DFT (r2SCAN) gives Cd on the Mg site (Cd$_{\mathrm{Mg}}$) in MgHfNiZn intermetallic [F$\bar{4}$3m] (1 in every 8 substituted) a ΔE$_{sub}$ of 0.2 eV. r²SCAN+rVV10 predicts that As on the C site (As$_{\mathrm{C}}$) in Al$_4$CO$_4$ (aluminum tetraoxycarbide) [Cmc2$_1$] (1 in every 6 substituted) has a ΔE$_{sub}$ of 3.3 eV. SevenNet-l3i5 (machine-learned potential) gives S substituting for O (6-fold site) in Sr6NbO8 [I4/mmm] (1 in 16) a ΔE$_{sub}$ of 2.8 eV. MACE-MPA-0 (machine-learned potential) gives Ga on the Al site (Ga$_{\mathrm{Al}}$) in Mn$_3$Co$_4$Al intermetallic [I4/mmm] (1 in every 4 substituted) a ΔE$_{sub}$ of 0.5 eV. mBEEF predicts that Y on the Sr site (Y$_{\mathrm{Sr}}$) in SrPdAg$_4$ intermetallic [F$\bar{4}$3m] (1 in every 4 substituted) has a ΔE$_{sub}$ of -1.0 eV. MACE-MPA-0 (machine-learned potential) gives Pb on the Al site (Pb$_{\mathrm{Al}}$) (site 4 of 4) in MnAl$_5$ intermetallic [P2$_1$/m] (1 in every 30 substituted) a ΔE$_{sub}$ of 1.5 eV. PET-OMat-S (machine-learned potential) gives Ti on the Y site (Ti$_{\mathrm{Y}}$) in Y$_2$C$_3$N$_6$ [R$\bar{3}$c] (1 in every 8 substituted) a ΔE$_{sub}$ of 2.4 eV. rev-vdW-DF2 gives I on the Te site (I$_{\mathrm{Te}}$) (next to 3 Sn) in HfSnSe$_2$Te$_2$ [P3m1] (1 in every 8 substituted) a ΔE$_{sub}$ of -0.9 eV. DFT (PBEsol) gives Au on the Ag site (Au$_{\mathrm{Ag}}$) in SrAg$_2$Al$_3$ intermetallic [P6/mmm] (1 in every 12 substituted) a ΔE$_{sub}$ of -0.8 eV. MACE-MPA-0 (machine-learned potential) predicts that P on the Te site (P$_{\mathrm{Te}}$) (next to 1 Cd, 1 Pb and 4 Sn) in lead cadmium tin telluride (Pb$_2$CdSnTe$_4$) [P4mm] (1 in every 16 substituted) has a ΔE$_{sub}$ of 1.3 eV. optB88-vdW predicts that Zn on the Ga site (Zn$_{\mathrm{Ga}}$) (12-fold site) in LaRhGa$_5$ intermetallic [P4/mmm] (1 in every 20 substituted) (remark: doubtful: it includes the strain energy of another functional's geometry) has a ΔE$_{sub}$ of 0.2 eV. DFT (LDA) gives Ga substituting for Ge (site 1 of 3) in Ge3Si3C4 [Imm2] (1 in 15) (remark: doubtful: it includes the strain energy of another functional's geometry) a ΔE$_{sub}$ of -0.8 eV. r²SCAN+SOC gives Ir substituting for Rh (next to 12 Rh) in Rh3Pd [P4/mmm] (1 in 24) (remark: doubtful: it includes the strain energy of another functional's geometry) a ΔE$_{sub}$ of -0.2 eV. DFT (r2SCAN) predicts that P on the Mg site (P$_{\mathrm{Mg}}$) in wurtzite magnesium telluride (1 in every 24 substituted) has a ΔE$_{sub}$ of 4.4 eV. PET-OMat-S (machine-learned potential) predicts that Si substituting for As in Sc3AsS2 [P-3m1] (1 in 4) has a ΔE$_{sub}$ of 1.3 eV. DFT (r2SCAN) gives Zn on the Al site (Zn$_{\mathrm{Al}}$) in MgY$_2$Al intermetallic [P4/mmm] (1 in every 8 substituted) a ΔE$_{sub}$ of 0.4 eV. DFT (PBEsol) gives Pd on the Ir site (Pd$_{\mathrm{Ir}}$) in Nb$_2$Ir$_2$GaBi intermetallic [Fdd2] (1 in every 8 substituted) a ΔE$_{sub}$ of 1.0 eV. DFT (PBEsol) predicts that Pd substituting for Rh in EuRhAl4Si2 [P4/mmm] (1 in 4) has a ΔE$_{sub}$ of 0.6 eV. r²SCAN+rVV10 predicts that Ga substituting for Si (next to 3 Ge, 3 Mo, 2 Si and 2 Ta) in TaMo3Ge4Si4 [Pm] (1 in 8) has a ΔE$_{sub}$ of 0.8 eV. hybrid DFT (HSE06) gives In substituting for Ge (next to 1 Ge and 3 Si) in Ge3Si7C2 [P3m1] (1 in 12) (remark: doubtful: it includes the strain energy of another functional's geometry) a ΔE$_{sub}$ of 1.6 eV. r²SCAN+D3(BJ) gives Hg on the Au site (Hg$_{\mathrm{Au}}$) (site 2 of 5) in Au$_{12}$Ag$_3$Al intermetallic [P4/mmm] (1 in every 24 substituted) a ΔE$_{sub}$ of 0.7 eV. hybrid DFT (HSE06) predicts that Co substituting for Ag in AgAlS2 [P3m1] (1 in 9) (remark: doubtful: it includes the strain energy of another functional's geometry) has a ΔE$_{sub}$ of 0.0 eV. vdW-DF-cx gives Y substituting for Ba in Ba2NbIrO6 [Fm-3m] (1 in 6) (remark: doubtful: it includes the strain energy of another functional's geometry) a ΔE$_{sub}$ of 1.5 eV. rVV10 predicts that Cl on the O site (Cl$_{\mathrm{O}}$) in Sr$_2$CoO$_2$Br$_2$ [I4/mmm] (1 in every 10 substituted) has a ΔE$_{sub}$ of 2.2 eV. r²SCAN+SOC gives B substituting for P in TaP [I41md] (1 in 18) (remark: doubtful: it includes the strain energy of another functional's geometry) a ΔE$_{sub}$ of 2.3 eV. hybrid DFT (HSE06) gives In on the Ga site (In$_{\mathrm{Ga}}$) in Ga$_4$GeSb$_2$Te [I$\bar{4}$2m] (1 in every 16 substituted) (remark: doubtful: it includes the strain energy of another functional's geometry) a ΔE$_{sub}$ of 0.2 eV. r²SCAN+D3(BJ) predicts that Cl on the S site (Cl$_{\mathrm{S}}$) in HfSn$_3$S$_2$Se$_6$ [P2/m] (1 in every 4 substituted) has a ΔE$_{sub}$ of -0.6 eV. hybrid DFT (HSE06) gives Si on the P site (Si$_{\mathrm{P}}$) (site 3 of 4) in ordered InP$_{0.5}$As$_{0.5}$ [P3m1] (1 in every 12 substituted) (remark: doubtful: it includes the strain energy of another functional's geometry) a ΔE$_{sub}$ of 2.0 eV. DFT (LDA) predicts that Li on the Pd site (Li$_{\mathrm{Pd}}$) (4-fold site) in Pd$_2$Si (palladium silicide) [P31m] (1 in every 18 substituted) (remark: doubtful: it includes the strain energy of another functional's geometry) has a ΔE$_{sub}$ of 0.4 eV. TM predicts that Te substituting for I (next to 1 Li and 2 Sc) in LiScI4 [C2/m] (1 in 24) (remark: doubtful: it includes the strain energy of another functional's geometry) has a ΔE$_{sub}$ of 1.9 eV. DFT (r2SCAN) predicts that Cl on the O site (Cl$_{\mathrm{O}}$) (site 2 of 2) in trirutile Ta$_2$VO$_6$ (1 in every 24 substituted) (remark: not the ground state) has a ΔE$_{sub}$ of 4.4 eV. DFT (PBEsol) predicts that Cr substituting for V (next to 1 Rh and 13 V) in V7Rh [I4/mmm] (1 in 28) has a ΔE$_{sub}$ of 0.0 eV.